Computed values

Formula & Space group & System & Theory & Remark & Result \\
\hline
α-Al2O3 & R-3c & N on O's site next to N on O's site, charge +2, spin 1, about C1 symmetry, nucleus: Al with 4 O at 1.74 to 2.08 Å and 2 N at 1.94 to 2.08 Å, 1.94 Å from the atom with the most spin & DD-PBE0 on HSE06 geometries & - & quadrupole coupling eQVzz/h of ²⁷Al 6.80 MHz; net spin on the atom (in its Voronoi cell) 0.041 electrons \\
(2×2) phase of fcc-site O on Ir(111) at 1/4 ML coverage & - & surface O atom (bonded to H, and to P of the adsorbate; 1.8 Å above the adsorbate-free surface's top heavy atom) beside reacted PH3 (split into HP (on Ir and O), OH (with O from the slab, with no bond to the surface) and H (on Ir)), adsorbed at a surface density of 0.98 × 10¹⁴ per cm² & r2SCAN on r2SCAN+rVV10 geometries & other products may be lower & Bader charge of O (ground state) -1.38 e; Bader charge of O (with the core hole, counting its charge) -0.89 e \\
gas-phase reaction BMeCl2 → BMeCl + Cl & - & - & ωB97M-V//PBE0-D3(BJ) & not checked against measurements & bond dissociation enthalpy at 298 K 515.7 kJ/mol; Gibbs energy of reaction at 298 K and 1 bar 472 kJ/mol; Gibbs energy of reaction at 500 K and 1 bar 442 kJ/mol; Gibbs energy of reaction at 700 K and 1 bar 411 kJ/mol \\
hydrogen interstitial near the heterointerface of an amorphous SiO2 film on amorphous InGaZnO4 & - & depth of 1.9 Å in amorphous InGaZnO4 from interface 2, 1 O neighbor(s) in charge state +1, 1 Zn neighbor(s) in charge state -1 & HISS & one site in one model; one charge is only metastable; the H stays a proton, with its electrons on the stack's own atoms; the same calculation in HSE06 missed its lab check & transition level above valence band of amorphous InGaZnO4 (+1/0) 4.90 eV \\
gas-phase ion-pair formation e⁻ + SiMeI3 → SiI3⁻ + CH3⁺ + e⁻ & - & - & PBE0-D3(BJ)//ωB97X-D3(BJ) & not checked against measurements & thermochemical threshold energy at 0 K 10.36 eV \\
otherwise H-covered Ge(001)-2×1 with its in-plane lattice constant strained by +1.5% & - & reaction Cl* + H* → HCl(g) (recombinative desorption) at the two atoms of one dimer (Ge-Cl and Ge-H), surface cell area 2.64 nm² & r2SCAN+rVV10 & - & zero-point correction to the reaction energy (to the separated products) -0.06 eV \\
rutile-type TiO2 with 1 Be and 2 Sb substituted on the Ti sublattice per 8-formula-unit cell & - & space group P1, fully optimized lattice, most stable atomic arrangement found & r2SCAN+rVV10 & not checked against measurements; the rutile cell is partly reconstructed & largest displacement of O from its ideal site 0.27 Å \\
the reaction Ti(N(CH3)2)2(NH2)Cl* → Ti(N(CH3)2)2(NH)Cl* + H* on N/Ti-terminated TiN(100) & - & - & r2SCAN+rVV10//rev-vdW-DF2 & this method puts whole depositions too far uphill & reaction energy (each species adsorbed separately) 0.30 eV \\